Calculations on the Ag_Cr[0] defect in Rb₂AgCrCl₆ in #225 (supercell of 40 atoms) with BEEF-vdW (remark: doubtful: the moment doesn't fit the electron count, so bands are partly filled on this k-mesh) yield a net spin moment of the cell of 9.36 μB and a largest spin moment on one atom of 2.910 μB.